Calculated properties

According to DFT (r2SCAN), CaIrGa6 [P4/mmm] has a C11 of 129 GPa, a C12 of 43.4 GPa, a C13 of 69.8 GPa, a C33 of 126 GPa, a C44 of 32.9 GPa and a C66 of 30.0 GPa.
According to DFT (r2SCAN), CaPt5Sb [R-3] has a reflectance at 450 nm of 58 %, a reflectance at 550 nm of 58 %, a reflectance at 633 nm of 59 % and a reflectance at 650 nm of 59 %.
According to DFT (r2SCAN), Ti3Ir2Pt [Cmmm] has a C44 of 92.7 GPa, a C55 of 95.8 GPa and a C66 of 119 GPa.
According to DFT (r2SCAN), La2Rh4Ga3 [Cmce] has a L* of 78, an a* value of 0.00, a yellowness (b*) of 1 and a chroma C* of 1.
At the r2SCAN shifted to the HSE06 gap level, Na2ZnCl4 [Pnma] shows a static index of refraction (electronic only) of 1.61, an ion-clamped dielectric constant of 2.59, an index of refraction at 589 nm of 1.63, a long-wavelength Δn of 0.019, a 589 nm birefringence of 0.020 and an Abbe number (νd) of 46.
At the DFT (r2SCAN) level, CeCoSi2 [Cmcm] shows a modulus of rigidity of 72.5 GPa, a Young's modulus E of 181 GPa, a Poisson ratio of 0.25, a theoretical density of 6.38 g/cm³, a K of 117 GPa and a universal anisotropy factor AU of 0.25.
At the r2SCAN+rVV10 level, Y6C2I7 [C2/m] shows an average volume of yttrium atoms by Bader partitioning of 16.3 Å^3, an average volume of carbon atoms by Bader partitioning of 22.6 Å^3 and an average volume of iodine atoms by Bader partitioning of 42.3 Å^3.
According to r2SCAN+rVV10 shifted to the HSE06 gap, C7H4ONBr [P21] has a photon energy at which the direct absorption coefficient reaches 1 μm⁻¹ of 3.50 eV, a calculated onset energy in excess of the band gap Eg of 0.00 eV, a photon energy at which the direct absorption coefficient reaches 10 μm⁻¹ of 3.54 eV, a 589 nm absorption coefficient due to k-conserving transitions of 0.00 per μm and an ideal solar cell efficiency for a 0.5 μm thick absorber with direct absorption only of 1.2 %.
According to r2SCAN + spin-orbit coupling, HgCrIO6 [P312] has a MAE/V of 0.10 MJ/m³ and a MCA energy of 0.073 meV per magnetic atom.
At the DFT (r2SCAN) level, MgCu4Al [F-43m] shows a ⟨q_Bader⟩(Mg) of 1.61 e, a ⟨q_Bader⟩(Cu) of -0.57 e and a ⟨q_Bader⟩(Al) of 0.69 e.
At the r2SCAN+rVV10 level, the Mössbauer signal from 121Sb nuclei in Y3BiSb2 [P-3m1] shows a Sb Mössbauer shift δ (w.r.t. InSb) of 1.49 mm/s, a nuclear quadrupole coupling constant of antimony of 0.12 mm/s, an electric field gradient (EFG) Vzz at antimony nuclei of -0.27 ×10²¹ V/m² and a ηQ(Sb) of 0.00.
At the DFT (r2SCAN) level, Rh2RuIrSe8 [P2/m] shows a σ_abs/V for a small spherical nanoparticle in water at λ = 400–700 nm of 8.5 μm²/μm³ and a σ_abs/V for a small spherical nanoparticle in water at λ = 700–1350 nm of 6.7 μm²/μm³.
At the DFT (r2SCAN) level, Ti3Cu4 [I4/mmm] shows a reflectance at 450 nm of 48 %, a reflectance at 550 nm of 58 %, a reflectance at 633 nm of 56 % and a reflectance at 650 nm of 56 %.
At the r2SCAN+rVV10 level, BaPdBi [P-6m2] shows a modulus of rigidity of 17.3 GPa, a Young's modulus E of 46.7 GPa, a Poisson ratio of 0.35, a theoretical density of 8.06 g/cm³, a K of 47.1 GPa and a universal anisotropy factor AU of 0.63.
At the DFT (r2SCAN) level, Sc2Fe3Ge4 [Fmmm] shows a magnetic moment on the scandium atom of -0.23 μ_B and a magnetic moment on the germanium atom of -0.03 μ_B.
At the DFT (r2SCAN) level, Ca3La2N4 [C2/m] shows an electric field gradient (EFG) Vzz at lanthanum nuclei of -35.0 ×10²¹ V/m², a ηQ(La) of 0.29, a modulus of the lanthanum nuclear quadrupole coupling e²Qq/h of 174 MHz and a highest ν_NQR(La) of 37.1 MHz.
According to DFT (r2SCAN), CrCo2Ru [P4/mmm] has a ΔEf of 0.10 eV atom⁻¹.
At the DFT (r2SCAN) level, Y4Zn3Sn [R-3m] shows an Y 4d orbital occupancy per atom of 2.4, an yttrium 4d band centre (filled states only, Fermi level at zero) of -1.81 eV, a Zn 3d orbital occupancy per atom of 9.9, a zinc 3d band centre (filled states only, Fermi level at zero) of -7.22 eV, a Sn 5s orbital occupancy per atom of 1.4 and a tin 5s band centre (filled states only, Fermi level at zero) of -7.80 eV.
According to hybrid DFT (HSE06), SrCrAmNbO6 [F-43m] has a magnitude of the largest Am magnetic moment within atomic spheres of 6.45 μ_B and a magnitude of the largest Cr magnetic moment within atomic spheres of 2.37 μ_B.
At the DFT (r2SCAN) level, ScHf3Rh12 [P4/mmm] shows a C11 of 333 GPa, a C12 of 178 GPa, a C13 of 178 GPa, a C33 of 331 GPa, a C44 of 151 GPa and a C66 of 152 GPa.
According to DFT (r2SCAN), Rb2KZrOF5 [I4mm] has an electric field gradient (EFG) Vzz at rubidium nuclei of 2.54 ×10²¹ V/m², a ηQ(Rb) of 0.74, a modulus of the rubidium nuclear quadrupole coupling e²Qq/h of 8.21 MHz, a highest ν_NQR(Rb) of 4.46 MHz, an electric field gradient (EFG) Vzz at potassium nuclei of -0.95 ×10²¹ V/m² and a ηQ(K) of 0.00.
At the r2SCAN+U+rVV10 shifted to the HSE06 gap level, C6H12CaCoO12 [C2/c] shows a refractive index for 589 nm light polarised at an angle of 3° to the a-axis of 1.53, a refractive index nb at 589 nm of 1.65 and a refractive index (589 nm, nearly ⊥ ab plane) of 1.71.
According to r2SCAN+rVV10, NiPS3 [R-3] has a conduction-band effective mass of 4.20 m0.
At the r2SCAN shifted to the HSE06 gap level, Rb2RhF5 [P4/mmm] shows a static index of refraction (electronic only) of 1.50, an ion-clamped dielectric constant of 2.25, an index of refraction at 589 nm of 1.51, a long-wavelength Δn of 0.042, a 589 nm birefringence of 0.047 and an Abbe number (νd) of 49.
According to r2SCAN+U, MnPaGe2O8 [I-4m2] has a Ge 4s orbital occupancy per atom of 0.6, a germanium 4s band centre (filled states only, Fermi level at zero) of -7.00 eV, a Ge 4p orbital occupancy per atom of 0.9, a germanium 4p band centre (filled states only, Fermi level at zero) of -3.89 eV, an O 2p orbital occupancy per atom of 4.9 and an oxygen 2p band centre (filled states only, Fermi level at zero) of -2.22 eV.
At the DFT (r2SCAN) level, RhIr2Ga8 [C2/m] shows a Ga 4p orbital occupancy per atom of 1.9 and a gallium 4p band centre (filled states only, Fermi level at zero) of -4.38 eV.
According to DFT (r2SCAN), NbIr3 [P63/mmc] has a L* of 80, an a* value of -1, a yellowness (b*) of -3 and a chroma C* of 3.
According to r2SCAN+rVV10, YSb3Te6 [P21/m] has a mean atomic volume of 33.3 Å³/atom.
At the DFT (r2SCAN) level, CePd2Si [Pnma] shows a nearest-neighbour Pd–Si distance of 2.52 Å and a nearest-neighbour Ce–Pd distance of 2.99 Å.
According to DFT (r2SCAN), Ba3MgRu2O9 [P-3m1] has a conduction-band effective mass of 2.40 m0.
At the DFT (r2SCAN) level, Ir7Zn [Fm-3m] shows a distance between nearest iridium atoms of 2.71 Å and a nearest-neighbour Ir–Zn distance of 2.71 Å.
At the DFT (r2SCAN) level, Mg2GaAl [P4/mmm] shows an interband ε2 at 0.5 eV of 54, an interband ε2 at 0.75 eV of 25, an interband ε2 at 1 eV of 18, an interband ε2 at 1.25 eV of 23, an interband ε2 at 1.5 eV of 37 and an interband ε2 at 2 eV of 34.